Compound, Symmetry, Case, Functional, Remark, Result
(001)-oriented D022 TiAl3 surface, -, -, DFT-r2SCAN, -, γ_surf 1.95 J m⁻²
monoclinic KTcO4, P2_1/c, -, r²SCAN+rVV10, -, compression modulus 18 GPa
(210)-oriented tetragonal TiWN2 surface, P4/mmm, -, DFT-r2SCAN, perhaps lowered by a distortion, γ_surf 1.23 J m⁻²
tetragonal ThNi2In2, P4/nmm, -, DFT-r2SCAN, -, magnetic moment per atom 0.00 μB per atom
orthorhombic Mn3Ga2Al, Cmmm, -, DFT-r2SCAN, -, magnetic moment per atom 0.00 μB per atom
tetragonal AgCu2PSe4, I-42m, -, DD-r²SCANH with spin-orbit coupling, -, minimum direct energy gap less the fundamental gap with the dielectric-dependent hybrid DD-r²SCANH 0.00 eV
trigonal Bi4SiTe7, P-3m1, -, DFT-HSE06, -, computed E_g^dir 0.76 eV; computed band-gap energy (incl. SOC) 0.06 eV
cubic Cd3BeTe4, P-43m, -, "HSE06, with r²SCAN's spin-orbit correction", -, computed absorber band gap in the cell 1.84 eV
hexagonal Y2CTe, P6_3/mmc, -, DFT-r2SCAN, -, modulus of rigidity (G) 62 GPa; modulus of elasticity in tension 151 GPa
hexagonal Zr4Al3C6, P6_3/mmc, -, DFT-r2SCAN, -, ratio of the DOS at E_F to the average DOS on the fuller side 0.374; mean DOS on the fuller side of the Fermi level 0.19 per eV per atom
orthorhombic YAu3Ga2, Pnma, -, DFT-r2SCAN, -, magnetic moment per atom 0.00 μB per atom
triclinic Fe4Ti2O9, P1, -, r²SCAN+U, -, formation energy per atom -2.29 eV/atom
monoclinic Ca2NiIrO6, P2_1/c, -, DFT-r2SCAN, -, D_calc 6.31 g/cm3; energy relative to competing phases -7 meV/atom; E_coh 5.25 eV/atom
tetragonal Fe5B3, I4/mcm, -, "PBEsol+DMFT at 600 K with a fixed double counting, paramagnetic", -, gap in the paramagnetic DMFT spectral function 0.0 eV; mass renormalisation factor within DMFT 2.48; γ per formula unit (DMFT) 104.5 mJ/(mol K²); maximum instantaneous local moment along a single axis (DMFT) 2.00 μB; largest long-lived local moment along one axis in paramagnetic DMFT 1.03 μB
CaSn4Te5, I4/mmm, -, r²SCAN+rVV10, -, D_calc 6.00 g/cm3; energy relative to competing phases 10 meV/atom; E_coh 3.46 eV/atom
(100)-oriented rock salt SrO surface, -, -, DFT-r2SCAN, -, γ_surf 0.62 J m⁻²
cubic Y3Ni6Ge2, Im-3m, -, DFT-r2SCAN, -, formation energy per atom -0.56 eV/atom
tetragonal TiNi2, I4/mmm, -, DFT-r2SCAN, -, magnetic moment per atom 0.00 μB per atom
orthorhombic Th3GeSi, Cmmm, -, DFT-r2SCAN, -, compression modulus 90 GPa
tetragonal Mn2Fe5Al, P4/mmm, "double counting: fixed, bands: pbesol, kelvin: 600", "PBEsol+DMFT at 600 K with a fixed double counting, paramagnetic", -, gap in the paramagnetic DMFT spectral function 0.0 eV; local magnetic moment at long times in dynamical mean-field theory 2.76 μB; maximum instantaneous local moment along a single axis (DMFT) 3.12 μB
monoclinic CsLiSO3·2H2O, Cm, -, DFT-HSE06, -, computed E_g^dir 6.47 eV
orthorhombic Co2Sc2O3Se2, Immm, -, DFT-r2SCAN, the magnetic order is undecided, magnetic moment per atom 0.67 μB per atom
Mg2Cd3TeS4, Cmc21, -, DFT-r2SCAN, -, formation energy per atom -1.08 eV/atom
tetragonal Cd4MnTe5, I-4m2, -, r²SCAN+rVV10, -, compression modulus 43 GPa
rhombohedral SmNpO4, R-3m, -, DFT-r2SCAN, 4f levels left out, computed E_g 0.50 eV
AuCu3-type YTl3, -, -, DFT-r2SCAN, -, magnetic moment per atom 0.00 μB per atom
KCl5, P-1, (101) surface, r²SCAN+rVV10, -, γ_surf 0.14 J m⁻²
cubic double perovskite Sr2AlSbO6, -, -, DFT-HSE06, -, computed E_g^dir 4.13 eV
AgAsF6, Fm-3m, (111) surface, DFT-r2SCAN, -, ionization energy 7.93 eV
MgCoGa, Cmcm, -, DFT-r2SCAN, -, computed E_g 0.00 eV
hexagonal KNbS2, P6_3/mmc, -, r²SCAN+rVV10, -, D_calc 4.09 g/cm3; energy relative to competing phases 5 meV/atom; E_coh 4.88 eV/atom
GdNiSi2, Cmcm, (100) surface, DFT-r2SCAN, -, WF 4.20 eV